First-principles data

DFT (LDA) gives Cs3BS3 in P63/m a calculated band gap of 1.58 eV.

WC predicts that NiFe2W in P4/mmm, #123 has a magnetization M of 0.43 μ_B/atom.

DFT-PBEsol predicts that LuSc3S4F4 in I4mm has a lowest q = 0 optical phonon frequency ν_opt (minus sign if imaginary) of 97.83 cm-1.

DFT-r2SCAN predicts that Al2Zn2Y in I4/mmm, #139 has an out-of-plane (c-axis) ρλ product of 21.24 10⁻¹⁶ Ω m².